First-principles data

We ran SevenNet-0+D3(BJ) (machine-learned potential) on BaMgS2O7 (Ama2) and found that its lowest optical phonon frequency at Γ (imaginary shown as negative) is -475.8 1/cm.
When InBN2 (I-42d) is calculated with PET-OMAD-S (machine-learned potential), the lowest optical phonon frequency at Γ (imaginary shown as negative) is 155.7 1/cm.
We ran PET-OMAD-S (machine-learned potential) on SrBiO2I (Cmcm) and found that its lowest optical phonon frequency at Γ (imaginary shown as negative) is 52.27 1/cm.
We ran SevenNet-0+D3(BJ) (machine-learned potential) on 1T-SnSe2 (P-3m1) (+3% uniaxial strain along [1-100], other dimensions held) and found that its lowest optical phonon frequency at Γ (imaginary shown as negative) is 114.2 1/cm.
We ran MACE-MPA-0 (machine-learned potential) on Ni2PI (R-3m) (remark: doubtful: it relaxed to a cell whose proportions differ from the given one's by over 8%) and found that its lowest optical phonon frequency at Γ (imaginary shown as negative) is -46.94 1/cm.
When ordered Ta0.5Nb0.5P (Imm2) (under biaxial strain of -1% in the (010) plane) is calculated with GGA-PBEsol, the lowest optical phonon frequency at Γ (imaginary shown as negative) is 167.0 1/cm.
When ordered Al0.5Ga1.5O3 (R3) (under biaxial strain of +1.5% in the (0001) plane) is calculated with GGA-PBE, the lowest optical phonon frequency at Γ (imaginary shown as negative) is 151.1 1/cm, the ε∞ (isotropic average) is 4.225, the long-wavelength refractive index n∞ averaged over polarisation directions is 2.055 and the extraordinary minus ordinary refractive index is -0.042.
When titanium mononitride (under biaxial strain of +2.25% in the (001) plane) is calculated with optB88-vdW, the lowest optical phonon frequency at Γ (imaginary shown as negative) is 442.6 1/cm.